First-principles data

Ba2YPtO6 in Fm-3m, #225 | r²SCAN | wavelength (dip in reflectance): 620 nm | reflectance (dip in reflectance): 9 %
La3Ir2In3 in P-62m | r²SCAN | wavelength (dip in reflectance): 440 nm | reflectance (dip in reflectance): 45 %